Calculated properties

crystal  symmetry  case  functional  lattice parameter a [Å]  b lattice parameter [Å]  lattice parameter c [Å]  average of the 6 shortest interatomic distances from the doping site [Å]  lattice volume change on a per-atom basis [%]
Pb6S5Te  P2/m  Sb substituting for Te, 1 in 4  r2SCAN meta-GGA  7.408  4.290  10.48  3.072  -0.759